DFT results

Compound  Symmetry  Functional  Direction-averaged CLTE (PBEsol, full QHA, T = 300 K) [×10⁻⁶ K⁻¹]  PBEsol percentage of the other modes' thermal expansion cancelled at room temperature by phonons that stiffen on expansion [%]
ZrNi4Al8  I4/mmm  DFT (PBEsol)  11.7  0.0